Calculated properties

Task: estimate the rev-vdW-DF2 result for matlockite (lead chlorofluoride) in P4/nmm.
Answer: formation energy -1.94 eV atom⁻¹
In the lab, PbClF (P4/nmm) shows a formation enthalpy of -534.7 kJ/mol (298 K).

Q: What does phonons alone in r2SCAN, at 300 K give for TiP-type ZrAs in P63/mmc?
A: The electronic mean free path ℓ at T = 300 K calculated with r²SCAN is 7.7 nm.